compound & symmetry & case & theory & density of states within about 0.4 eV of the Fermi level [states/eV per atom] & spin polarisation near the Fermi level [%] & net spin moment of the cell [μB] & largest spin moment on one atom [μB] \\
\hline
LaMnSi2 & Cmcm & Ce substituting for La, under -1% of biaxial strain in the (010) plane, 1 in 8 & DFT (PBEsol) & 0.686 & -19.58 & 14.5 & 1.779 \\